DFT results

Within r2SCAN+rVV10, interstitial Cr in Bi3SbTe6 in R-3m (an ordered alloy) is found to have a nearest-neighbour distance dNN of Cr (neighbour: Te), charge +3 of 2.80 angstrom, a nearest-neighbour distance dNN of Cr (neighbour: Te), charge +2 of 2.83 angstrom and a nearest-neighbour distance dNN of Cr (neighbour: Te), charge +1 of 2.87 angstrom.